First-principles data

elementary step CH<sub>3</sub>C(CH<sub>2</sub>)O* + O* → CH<sub>2</sub>C(CH<sub>2</sub>)O* + OH* on Ru(10-15) | optB88-vdW//rev-vdW-DF2 (remark: not checked against measurements) | reaction energy (each species adsorbed separately): 0.12 eV
Mo(110) bearing 8.0 terrace F per nm², etch step *MoOF2 + *F → MoOF3(g) (the Mo is an adatom, and takes F from the terrace), surface unit cell of 1.12 nm² | r2SCAN+rVV10 (remark: not checked against measurements; the open-shell product is less sure) | reaction energy (to the separated products): 4.17 eV